[DFT-PBEsol] tetragonal PtPdAgGa (space group P4mm, #99): E_f = -0.43 eV per atom
[SevenNet-0 (machine-learned potential)] tetragonal SbTeO (space group I4/mmm, #139) (remark: doubtful: it relaxed to a cell whose proportions differ from the given one's by over 8%): E_f = -0.65 eV per atom